[r2SCAN] Cd7HgSe8 (space group No. 156), substitutional S impurity at the Se site (site 4 of 8), on 1 of 24 sublattice sites: calculated maximum gap around the Fermi energy = 0.724 eV, calculated energy gap between occupied and unoccupied states = 0.724 eV